Compound; Symmetry; System; Functional; Remark; ΔE_sub [eV]
orthorhombic PtSi; Pnma; Cd substituting for Si, 1 in 16; HSE06; -; 0.3
SnGe5Si2; Amm2; C substituting for Si, 1 in 8; optB88-vdW; doubtful: it includes the strain energy of another functional's geometry; 2.2